Computed values

Within r²SCAN, ordered Cs0.8K0.2H [R-3m, no. 166] is found to have a static k value of 8.7.
Co2Si [P-62m, no. 189] was studied in r²SCAN, where its magnetic moment equals 0.68 μ_B/atom.
Zr3S5Te [P3m1, no. 156] (at p = 6 GPa) was studied in r2SCAN+D3(BJ)-ATM, where its atomic volume equals 21.4 Å³ per atom.
Hg2Li2RbCsTe4 [Cmm2, no. 35] was studied in GGA-PBEsol, where its average high-frequency dielectric constant equals 6.013 and its static refractive index n(0) averaged over directions equals 2.452.
TiSiO4 [I-4, no. 82] was studied in GGA-PBEsol, where its calculated VBM–CBM gap equals 4.17 eV.
GeTe2 [P41212] was studied in r²SCAN, where its D_calc equals 5.163 g/cm^3, its mean distance to the closest neighbouring atom equals 2.591 angstrom, its cell parameter a equals 6.690 angstrom, its c equals 9.424 angstrom and its average of the 2 shortest interatomic distances from the Te site equals 2.612 angstrom.
Within GGA-PBEsol, CdZnSSe [Cm, no. 8] (+1% (001) biaxial strain, out-of-plane dimension fixed) is found to have a strain-induced change in total energy of 1.967 meV/atom and an average in-plane stress (tensile positive) of 1.317 GPa.
ordered W0.5Mo0.5S2 [Amm2, no. 38] was studied in HSE06+D3(BJ), where its calculated direct gap Eg,dir equals 2.166 eV. When W0.5Mo0.5S2 (alloy, P63/mmc) is measured, the smallest direct gap is 1.86 eV (300 K, A exciton transition energy, exciton binding not added).
Zn3Ni2CoZr3 [P-62m, no. 189] was studied in r²SCAN, where its enthalpy of formation equals -0.37 eV/atom.
Within r²SCAN, Pb2ZrTiO6 [Pm] is found to have a me* of 0.63 m_e.
Within HSE, Zn2PdNiAs2 [P-4m2, no. 115] (-1.5% uniaxial strain parallel to [100]) is found to have an atomic volume of 16.1 Å³ per atom.
V4SiS8 [F-43m, no. 216] was studied in r²SCAN, where its magnetic moment equals 0.31 μ_B/atom.